DFT results

Task: estimate the r2SCAN+rVV10 result for Rb$_{2}$PdSe$_{2}$ in Immm.
Answer: average volume per atom 28.8 Å^3/atom

Task: estimate the r2SCAN+rVV10 result for Mn$_{5}$AgAs$_{2}$ in I4/mmm.
Answer: average volume per atom 15.5 Å^3/atom

Q: What does r2SCAN+rVV10 give for Au$_{3}$SbSe$_{4}$ in C2/c (no spin)?
A: The average volume per atom is 24.4 Å^3/atom.

Q: What does r2SCAN+rVV10 give for Ga2TiS5 in Cmcm?
A: The average volume per atom is 21.7 Å^3/atom.